When P on O's site in ZrO2 in P42/nmc is calculated with r²SCAN with HSE06 band edges (remark: the host's gap may be too narrow; this method missed its lab check), the (−/+) charge transition level above the VBM is 3.65 eV and the (−/+) charge transition level below the CBM is 2.06 eV.

We ran ωB97M-V//ωB97X-D3(BJ) on gaseous POBr3 (name: tribromooxophosphorus) and found that its cation relaxation energy (E_relaxed − E_neutral geometry) is -0.58 eV and its anion relaxation energy (E_relaxed − E_neutral geometry) is -1.24 eV.

When perovskite-phase SrTiO3 with Ba occupying 1 of the Sr sites in 4 formula units ((001) film at -1% biaxial strain, space group P4mm, pseudocubic axes a ≤ b) is calculated with DFT (PBEsol) (remark: not checked against measurements; for one orientation of the dopants; its symmetry isn't settled), the lattice parameter a is 3.879 angstrom, the unit cell parameter b is 3.879 angstrom, the cell length c is 3.965 angstrom, the volume per formula unit is 59.66 Å3 and the mean interoctahedral B–X–B bond angle is 175.2 deg.

We ran CCSD(T)//ωB97X-D3(BJ) on the gas-phase ion-pair formation e⁻ + GeMe3Br → GeMe2Br⁺ + CH3⁻ + e⁻ (remark: not checked against measurements) and found that its thermodynamic energy threshold E_thr at 0 K is 10.26 eV.

We ran B3LYP-D4/C-PCM with 12 explicit outer waters on aqueous [Ti(C6H4O2)2(H2O)2] (octahedral, singlet, ligand bound by 4 phenolic O; ligand, in any protonation state: catecholate) and found that its mean bond length from Ti to the ligand's phenolic O is 1.941 Å, its mean Ti–O(aqua) distance is 2.059 angstrom, its number of H-bonds donated by the solute to the outer waters is 4 and its number of hydrogen bonds donated to the solute by outer-shell water molecules is 4.

We ran DFT (r2SCAN) on the point defect Cd(Ni) in orthorhombic NiSi in No. 62 (remark: not checked against measurements) and found that its minimum principal component of the elastic dipole tensor (positive = expansive) is 12.1 eV, its intermediate eigenvalue of the elastic dipole tensor (positive for lattice expansion) is 16.4 eV and its maximum eigenvalue of the elastic dipole tensor Pij (positive = expansive) is 16.5 eV.

When H_i defect in amorphous In-Ga oxide, cation ratio In:Ga = 3:1 (180-atom sample no. 8) is calculated with DFT (r2SCAN) (remark: a learned potential made the glass; not checked against measurements; the RPA puts such levels lower in energy), the depth of the (+1/-1) level below the conduction band edge with each charge state at its most stable site and only the hydride counted at -1 is -1.57 eV.

We ran r²SCAN + T-matrix and Boltzmann transport on the point defect La(Si) in β-Si3N4 in No. 176 (charge -1, La relaxed off the site, like an interstitial beside a vacancy, no free-carrier scattering, 1e20 defects/cm³, 300 K, relaxation-time approximation) (remark: this method missed its lab check on dopants that give free carriers; the defect's scattering is probably a little low; this method makes the pure crystal's conductivity far too high) and found that its frequency at which the cumulative κL reaches 50% of its total is 3.9 THz and its phonon MFP Λ at κ_cum/κL = 50% is 99 nm.

We ran ωB97M-V//ωB97X-D3(BJ) on gaseous (CH3)2SiHOSi(CH3)2 (remark: not checked against measurements) and found that its adiabatic ionization energy (AIE) is 5.69 eV.

We ran HISS on substitutional Cl on the O site in amorphous In-Ga-O (In:Ga = 1:1) (at an O site originally bonded to Ga at 1.98 Å, Ga at 2.04 Å, In at 2.16 Å, In at 2.54 Å) (remark: a learned potential made the glass; not checked against measurements; one site in one model) and found that its reaction energy for filling the oxygen vacancy with ½Cl2 (charge state 0 → +1, Fermi level at the CBM, negative if favorable) is -2.73 eV and its reaction energy for filling the oxygen vacancy with ½Cl2 (charge state +2 → +1, Fermi level at the CBM, negative if favorable) is -3.31 eV.

When (tert-butyl)phosphine adsorbed on amorphous SiO2 with a methylated surface, used as a model of SiOCH, having 2.8 Si-CH3 and 1.4 OH per square nanometer (1.45 nm² cell) is calculated with transition-state theory on rev-vdW-DF2//r²SCAN+rVV10 (remark: not checked against measurements; one patch of a glass that a learned potential made; the slab may have a lower form), the Arrhenius activation energy of molecular desorption at 250 °C is 0.50 eV, the log10 of the molecular desorption rate constant in s⁻¹ at 150 °C is 10.6, the log10 of the molecular desorption rate constant in s⁻¹ at 250 °C is 11.8, the log10 of the molecular desorption rate constant in s⁻¹ at 350 °C is 12.6 and the log10 of the molecular desorption rate constant in s⁻¹ at 450 °C is 13.1.

We ran harmonic transition-state theory on rev-vdW-DF2 on the dissociation of adsorbed CH3C(CH2)N into adsorbed CH3C(CH)N and H on Ni(111) (remark: this method missed its lab check on barriers) and found that its log10 kf(200 °C) in s⁻¹ is 8.9, its log10 kf(300 °C) in s⁻¹ is 9.7, its log10 kf(400 °C) in s⁻¹ is 10.2 and its 300 °C reverse rate constant per site at unit coverages, log10(k/s⁻¹) is 8.3.

When the gas-phase insertion Al(CH3)2Cl + SiF2 → Al(SiF2CH3)(CH3)Cl is calculated with ωB97X-D3(BJ), the Hirshfeld partial charge on Al in the reaction product is 0.48 e and the Hirshfeld partial charge on Si in the reaction product is 0.35 e.

We ran ωB97X-D3(BJ) on MoI4 + NH3 → MoH(NH2)I4 (gas phase, oxidative addition) and found that its molar activation entropy from infinitely separated reactants along the singlet reaction path at 1 bar and 298 K is -152.0 J/(mol K) and its zero-point energy correction to the activation enthalpy from separated reactants (singlet pathway) is -0.5 kJ/mol.

We ran r²SCAN+rVV10 on w-Al0.500Sc0.250Y0.250N with a 180° domain wall on (10-10) (the zigzag inversion boundary IDB*, one random arrangement of 216 sites) and found that its average length of the bonds formed by Al within a ferroelectric domain is 1.935 angstrom, its average length of the bonds formed by Sc within a ferroelectric domain is 2.109 angstrom, its average length of the bonds formed by Y within a ferroelectric domain is 2.277 angstrom, its mean Al bond length at the domain wall is 1.930 angstrom, its mean Sc bond length at the domain wall is 2.119 angstrom and its mean Y bond length at the domain wall is 2.268 angstrom.

We ran DFT-LDA on orthorhombic Pca2_1 HfO2 with Gd and Ti on 12.5% and 6.25% of the cation sites and compensating V_O on 3.12% of the O sites (stress-free, one quasi-random Hf26Gd4Ti2O62 cell) (remark: not checked against measurements; the polar phase is strongly distorted) and found that its Hill-averaged bulk modulus is 223 GPa and its Hill shear modulus, GH is 95 GPa.